DFT results

Compound & System & Theory & Remark & Mean length of the bonds involved in the stretch [Å] \\
\hline
a-SiO$_{2}$ terminated by OH at an areal density of 4.1 nm⁻² & band of the O-H stretch of hydrogen-bonded OH bonded to Si (the higher in wavenumber of 2 such; one mode per cell) at the reacting site before the step (O)2Hf(NEtMe)2* + H2O → (O)2Hf(NEtMe)(OH)* + HNEtMe (earlier: Hf(NEtMe)4 binds at O-H and loses NEtMe as HNEtMe, then the grafted group loses NEtMe as HNEtMe to another O-H), 1.5 nm² surface cell & rev-vdW-DF2 & one small patch, and a learned potential made the glass & 0.984 \\